Calculated properties

Within transition-state theory on rev-vdW-DF2//r2SCAN+rVV10, bis(tert-butylimido)bis(dimethylamido)molybdenum adsorbed on a full inhibitor layer of butylphosphonic acid (bound by BuPO3H2 + OH* → PC4H10O3* + H2O; 5.4 per nm²) on amorphous Al₂O₃ with 7.2 OH/nm² (lateral cell area: 1.11 nm²) (remark: not checked against measurements; crowded by its periodic images; one patch of a glass that a learned potential made; the reference layer relaxed to a lower form; the slab has a lower form; with estimated vibrations) is found to have a log10 of the rate constant of molecular desorption in s⁻¹ (150 °C) of 12.5.
The reaction [C4H10O3P]H* + Hf(MeCp)2Me(OMe) → [C4H10O3P]Hf(MeCp)2(OMe)* + CH4 (Hf(MeCp)2Me(OMe) = methoxo(methyl)bis(methylcyclopentadienyl)hafnium) at a full inhibitor layer of butylphosphonic acid (bound by BuPO3H2 → PC4H10O3* + ½ H2; 5.4 per nm²) on bare tungsten(110) (in-plane cell area 1.48 nm², pressure of the gas 10 Pa) was studied in transition-state theory on r2SCAN+rVV10 (remark: not checked against measurements; from a constrained structure, not a true saddle; the final products' energy is unknown; with estimated vibrations), where its log10 of the net rate per site in s⁻¹, ignoring competing reactions (150 °C) equals -57.6, its log10 of the net rate per site in s⁻¹, ignoring competing reactions (250 °C) equals -47.6 and its log10 of the net rate per site in s⁻¹, ignoring competing reactions (350 °C) equals -40.8.
Within ωB97M-V//ωB97X-D3(BJ), the gas-phase dissociative electron attachment e⁻ + Sn(OH)(OiPr) → Sn(OiPr)⁻ + OH (remark: not checked against measurements) is found to have a thermochemical threshold energy at 0 K of 3.16 eV.
Within r²SCAN, Cd on Si's site in 4H-SiC (space group P63mc) (on the hexagonal site of Si, net spin 3 μB at charge +1 and 2 μB at charge 0) (remark: such values missed their lab check) is found to have a relaxation energy (charge +1, from the geometry of charge 0) of 0.23 eV, a Huang Rhys factor (charge +1, from the geometry of charge 0) of 3.5, an effective phonon energy (charge +1, along the +1/0 configuration coordinate) of 49 meV, a relaxation energy (charge 0, from the geometry of charge +1) of 0.24 eV, a Huang Rhys factor (charge 0, from the geometry of charge +1) of 3.6 and an effective phonon energy (charge 0, along the +1/0 configuration coordinate) of 54 meV.
Within LC-ωPBE-D3(BJ)/SMD//B3LYP-D4 with no outer waters, the aqueous conversion of [NiCl4(H2O)2]²⁻ (octahedral, triplet) to [NiCl4]²⁻ (tetrahedral, triplet) (H₂O(l) used to balance the equation) (remark: not checked against measurements; a species may have a lower form) is found to have a standard Gibbs energy change at 25 °C of -32.3 kJ/mol.
The reaction Al(acac)* + 2 F* → Al vacancy + AlF2(acac)(g) at a top Al atom (originally bonded to 5 F) on α-AlF3(11-20) (1.39 nm² cell) was studied in r2SCAN+rVV10 (remark: not checked against measurements), where its desorption energy of the etch product equals 4.59 eV.
Within rev-vdW-DF2, the band of the symmetric Hf-O stretch of OH bonded to two Hf (mixed with the symmetric Hf-O stretch of O bonded to two Hf; skeletal bend at Hf bonded to two Cl and three O; one mode per cell) at the reacting site before the step (O)2HfCl2* + H2O → (O)2HfCl(OH)* + HCl (earlier: HfCl4 binds at O-H and loses Cl as HCl, then the grafted group loses Cl as HCl to another O-H) on OH-covered monoclinic HfO₂(-111) (2.3 terminal OH nm⁻², 2.3 bridging OH nm⁻²) (lateral cell size 1.3 nm²) (remark: such values missed their lab check in r2SCAN+rVV10; less sure, as it couples to atoms that were held) is found to have a harmonic wavenumber of 462 cm-1.
layered hexagonal AlN alloyed with Sc (20.8% of the cation sublattice), flat layers imposed (zero stress, one Al₃₈Sc₁₀N₄₈ special quasirandom structure (SQS)) was studied in LDA (remark: not checked against measurements), where its energy relative to the wurtzite phase equals 88.3 meV per formula unit.
Within HSE, a Ge dangling bond (backed by two Ge and one O) with added OH near the interface of HfO2 on Ge(001) (0.3 Å deep in Ge, interface 2, bottom Ge(001)/HfO₂ interface) (remark: one site in one model; the site was built around H, so may be tight; a lower structure may be missing; the passivant also bonds to other atoms; includes a wider rearrangement of the stack; not checked against measurements) is found to have a passivation reaction energy (negative if exothermic) exchanging atoms with O2 molecules and H2 molecules (Fermi level at mid-gap of Ge) of -3.24 eV and a passivation reaction energy (negative if exothermic) from H2O, releasing 1/2 H2 (Fermi level at mid-gap of Ge) of -0.63 eV.
Tc on Ga's site in zinc-blende GaP (space group F-43m) (net spin 0 μB at charge 0 and 1 μB at charge -1) was studied in DD-r2SCAN (remark: such values missed their lab check), where its relaxation energy (charge 0, from the geometry of charge -1) equals 0.18 eV, its Huang Rhys factor (charge 0, from the geometry of charge -1) equals 8.8, its effective phonon energy (charge 0, along the 0/-1 configuration coordinate) equals 19 meV, its relaxation energy (charge -1, from the geometry of charge 0) equals 0.18 eV, its Huang Rhys factor (charge -1, from the geometry of charge 0) equals 8.6 and its effective phonon energy (charge -1, along the 0/-1 configuration coordinate) equals 19 meV.
a two-atom system of uncharged N and Ca in free space (lowest-energy state found, separate α and β spatial orbitals) was studied in scalar-relativistic CCSD(T) (remark: unlike r2SCAN's), where its net number of unpaired spins (0.15 Å apart) equals 1, its net number of unpaired spins (0.2 Å apart) equals 1 and its net number of unpaired spins (0.25 Å apart) equals 1.
one Cu atom on free-standing monolayer h-BN with a 21.8° tilt boundary of pentagons and heptagons, with B-B bonds was studied in rev-vdW-DF2 on r2SCAN+rVV10 geometries (remark: the same calculation in r2SCAN+rVV10 missed its lab check), where its binding energy (at its deepest site, against the free atom, positive if bound) equals 1.04 eV, its energy relative to the free atom (at the transition state for passing through) equals 2.32 eV, its energy relative to an adatom on the pristine sheet (at its deepest site) equals -0.69 eV and its energy relative to an adatom on the pristine sheet (at the transition state for passing through) equals 2.67 eV.
substitutional NH₂ on the Se site in a freestanding 2H-WSe₂ monolayer was studied in HSE (remark: such values missed their lab check), where its transition level above valence band (+1/0) equals 1.21 eV, its transition level below conduction band (+1/0) equals 0.86 eV and its transition level relative to the vacuum level (+1/0) equals -4.26 eV.
Within HSE06 (partly with r2SCAN force constants) + T-matrix and Boltzmann transport, a substitutional N impurity at the Sb site (N(Sb)) in AlSb (defect conc. 1E20/cm³, charge 0) (remark: the same calculation in r2SCAN missed its lab check) is found to have a lattice thermal conductivity at 200 K of 37.5 W/(m K), a lattice thermal conductivity at 400 K of 21.7 W/(m K) and a lattice thermal conductivity at 600 K of 15.6 W/(m K).
A surface Ru atom (bonded to 9 Ru, and to O of the adsorbate; 0.1 Å above the adsorbate-free surface's top heavy atom; one of 3 alike) beside intact adsorbed Hf(OMe)4 on bare Ru(0001) (coverage 0.99 per nm²) was studied in RPBE ΔSCF on r2SCAN+rVV10 geometries (remark: its lab check passed, but had no case like this), where its core-level Ru 3d5/2 binding energy (from the Fermi level, calibrated to one measured line) equals 279.89 eV and its core-level Ru 3d5/2 binding-energy shift (relative to the substrate's own line) equals -0.10 eV.
Within r2SCAN+rVV10, wz-GaN:Ca,Ge with 16.7% Ca and 16.7% Ge as percentages of all cation sites (zero stress, one Ga₃₂Ca₈Ge₈N₄₈ special quasirandom structure (SQS)) is found to have an effective coordination number of Ga of 3.9, a mean bond length of Ga of 1.950 Å, an effective coordination number of Ca of 4.0, a mean bond length of Ca of 2.261 Å, an effective coordination number of Ge of 3.9 and a mean bond length of Ge of 1.880 Å.